| Crystal | Symmetry | Case | Functional | Remark | Result |
|---|---|---|---|---|---|
| tetragonal (P4mm) BaTiO3(001) sandwiched between short-circuited Pt(001) electrodes | - | single-domain abrupt model, 17 cation planes ending in BaO, fcc Pt strained to the film, every outermost cation at the top interface swapped for Ca, P pointing away from the top interface, planes counted from the interface P points away from | r2SCAN+rVV10 | not checked against measurements | layer-averaged cation Bader charge (cation layer 13) 1.56 e; layer-averaged cation Bader charge (cation layer 14) 2.28 e; layer-averaged cation Bader charge (cation layer 15) 1.57 e; layer-averaged cation Bader charge (cation layer 16) 2.27 e; layer-averaged cation Bader charge (cation layer 17) 1.54 e |
| NiAl (nickel monoaluminide) | Pm-3m, No. 221 | defect pair of copper and off-center oxygen, each replacing one nickel atom,, CsCl-type structure, 108-site supercell, pair separation 5.71 Å, lattice-site separation 4.96 Å, no shared host neighbors, O coordinated by 4 Al and 1 Ni | RPBE on rescaled r2SCAN geometries | not checked against measurements; may include binding to the vacancy beside O | E_b (positive if bound) 0.007 eV |
| α-cristobalite SiO2(101) with 4.9 single silanols per nm² | - | band of the Mo-O stretch of O bonded to Mo (the higher in wavenumber of 2 such; one mode per cell) at the reacting site after the step O-SiMe3* + MoO2Cl2 → O-MoO2Cl* + SiMe3Cl (earlier: SiMe3(NMe2) binds at O-H and loses NMe2 as HNMe2), 1.6 nm² cell | rev-vdW-DF2 | not checked against measurements; the product may have lower forms | out-of-plane IR intensity per cell 130 km/mol |
| diamond cubic elemental silicon | Fd-3m, No. 227 | nearest-neighbor As_Si–Se_Si pair, lowest formation energy configuration for each q | DD-r2SCAN | - | lowest eigenvalue of the elastic dipole tensor in charge state 0 (positive for lattice expansion) 1.5 eV; intermediate eigenvalue of the elastic dipole tensor in charge state 0 (positive for lattice expansion) 1.5 eV; largest principal value of the elastic dipole tensor in charge state 0 (positive for lattice expansion) 11.4 eV |
| a single Zr adatom on TiN(111), with a full layer of O in the places of the next N | - | - | RPBE | the same calculation in r2SCAN+rVV10 missed its lab check on metal adatoms; an idealized termination | adatom adsorption energy E_ads (gas-phase atom as zero, negative if bound) -5.816 eV |
| bulk GaAs (F-43m) in which 1.56% of the gallium sites are occupied by calcium (impurity density 3.4×10²⁰ cm⁻³) | - | neutral dopants in a periodic supercell, undoped r2SCAN lattice parameters, without SOC | LAK on r2SCAN geometries | the same calculation in HSE06 missed its lab check; the mass is rough, as the band is strongly mixed | hole conductivity effective mass 0.577 mₑ; unscreened plasma energy ħω_p 0.906 eV |
| *NH2N → *NH2 + *N over Ir(100) | - | - | harmonic transition-state theory on optB88-vdW//rev-vdW-DF2 | the same calculation in rev-vdW-DF2 missed its lab check on barriers | lg(k_fwd/s⁻¹) at 200 °C 7.0; lg(k_fwd/s⁻¹) at 300 °C 7.9; lg(k_fwd/s⁻¹) at 400 °C 8.5; log10 k_b (s⁻¹ per site, unit coverages) at 300 °C -2.0 |
| a-SiOₓ (x = 1.75, Si40O70 model) | - | reaction Si-O + HBr → Si-Br + H-O of one molecule with one Si-O bond, single site selected for low E_TS, d(Si–O) = 1.65 Å, θ(Si–O–Si) = 135°, attacked Si bonded to 3 O + 1 Si, leaving O to 2 Si | PBE0-D3(BJ) on r2SCAN+rVV10 geometries | not checked against measurements; the glass is a bond-switching model | initial-state energy (molecule next to the bond) referenced to the free gas and the bare glass -0.19 eV |